DFT results

crystal	system	theory	remark	result
bare TiN(100) slab	reaction RuCp2 → C10H9Ru* + H* (by C-H scission, with the H going to the surface's N; RuCp2 = bis(cyclopentadienyl)ruthenium) at a full inhibitor layer of aniline (bound by aniline → C6H6N* + ½ H2; 4.5 per nm²), less one molecule per cell,, 1.78 nm² surface unit cell	rev-vdW-DF2//r²SCAN+rVV10	not checked against measurements	ETS − E(separated reactants) 1.38 eV; activation barrier relative to the adsorbed state 2.52 eV; shift of the transition-state energy by the inhibitor, inhibited less uninhibited surface, each at its best site 0.97 eV; reaction energy with the products still adsorbed, referenced to the separated reactants 1.27 eV
amorphous Si3N4 with 4.3 NH2 and 4.3 NH per nm²	reaction N-H* + Hf(NMe2)4 → N-Hf(NMe2)3* + HNMe2 (Hf(NMe2)4 = tetrakis(dimethylamido)hafnium) at a full inhibitor layer of acetic acid (bound by AcOH + NH2* → C2H3O2* + NH3; 4.3 per nm²), less one molecule per cell,, 1.16 nm² cell	rev-vdW-DF2//r²SCAN+rVV10	not checked against measurements; its edge-sharing tetrahedra may be unusually reactive; one patch of a glass that a learned potential made; the slab has a lower form	ETS − E(separated reactants) 0.36 eV; activation barrier relative to the adsorbed state 1.30 eV; shift of the transition-state energy by the inhibitor, inhibited less uninhibited surface, each at its best site 0.99 eV; reaction energy with the products still adsorbed, referenced to the separated reactants -0.64 eV; overall reaction energy, separated reactants to separated products -0.62 eV